DFT results

With HSE06, we obtain for Er on Zn's site in zinc-blende ZnS [F-43m] a distance from the Er atom to its nearest neighbour, S (charge +1) of 2.55 Å and a displacement of the Er atom from the lattice site (charge +1) of 0.10 Å.